Formula  Symmetry  Functional  Remark  Formation enthalpy [eV/atom]  experiment
rhombohedral As2S2Te  R3m  optPBE-vdW  -  -0.13  -
tetragonal CrFe3  P4/mmm  BLYP  doubtful  0.07  -
tetragonal Mn2FeGaN  P4/mmm  DFT (PBEsol)  doubtful: it relaxed to a cell whose proportions differ from the given one's by over 8%  -0.39  -
tetragonal GaBSi4As2  I-4  hybrid DFT (HSE06)  doubtful: it includes the strain energy of another functional's geometry  0.00  -
rhombohedral PdCo3GeSi3  R3  PET-OMat-S (machine-learned potential)  -  -0.41  -
trigonal RbTlAg2Te2  P-3m1  PET-MAD-S 1.6 (machine-learned potential)  -  -0.53  -
orthorhombic Sr3MnFeO7  Cmmm  r2SCAN+rVV10  doubtful: it includes the strain energy of another functional's geometry  -2.64  -
AgAlS2  Ama2  MS-PBEl  -  -0.64  -
monoclinic Ga2Si2O7  C2/m  hybrid DFT (HSE06)  doubtful: it includes the strain energy of another functional's geometry  -2.46  -
monoclinic LiIn2Te3I  Cm  DFT (PBEsol)  -  -0.54  -
Sr2Ge3Se8  C2/m  DFT (r2SCAN)  -  -0.72  -
orthorhombic TiNbNiSi3  Amm2  DFT (PBEsol)  -  -0.54  -
cubic hafnium monosilicide  Fm-3m  DFT (r2SCAN)  -  -0.60  HfSi (Pnma): formation enthalpy = -142 kJ/mol (298 K)
InZnI3  C2/m  DFT (PBEsol)  doubtful: it includes the strain energy of another functional's geometry  -0.66  -
orthorhombic MgCu2O3  Cmmm  DFT (r2SCAN)  -  -1.23  -
tetragonal CaY2Pt3  P4/mmm  DFT (PBEsol)  -  -1.08  -
tetragonal Cu2CoAl2  I4/mmm  hybrid DFT (HSE06)  -  -0.07  -
Ni5AuIn9  P31m  DFT (r2SCAN)  -  -0.20  -
monoclinic In2NbBr6  C2/m  LAK  doubtful: it includes the strain energy of another functional's geometry  -1.16  -
orthorhombic Au2HgSnS2Te2  Fmm2  DFT (PBEsol)  -  -0.06  -
trigonal Cs3BiAs6Se12  P-3  PET-OMat-S (machine-learned potential)  -  -0.46  -
monoclinic TaW2Ti4Mo2  C2/m  N12  doubtful: it includes the strain energy of another functional's geometry  -0.04  -
monoclinic Cd3AsCl3  Pm  hybrid DFT (HSE06)  -  -0.86  -
Bi3SbSTe5  R3m  rev-vdW-DF2  -  -0.22  -